DFT results

Q: What does r2SCAN give for Co3Cu2Pd2Ni in No. 115?
A: The calculated band-gap energy is 0.00 eV.